Computed values

r2SCAN molecular dynamics run on AlN(10-10), with one OH on each top Al and one H on each top N, recoil ejection of Al from the surface, kick along the outward normal to the Al atom, which has 4 Al-N bonds to the surface and lies 3.09 Å below the highest atom, 0.93 nm² cell at 0 K, one trajectory after a recoil of 24.74 eV finished: force on aluminum directed back towards the surface at 4.11 fs = 6.23 eV/Å, force on aluminum directed back towards the surface at 8.5 fs = 4.97 eV/Å, force on aluminum directed back towards the surface at 12.38 fs = 4.72 eV/Å, force on aluminum directed back towards the surface at 17.34 fs = 5.45 eV/Å, force on aluminum directed back towards the surface at 22.76 fs = 4.76 eV/Å, force on aluminum directed back towards the surface at 27.68 fs = 4.44 eV/Å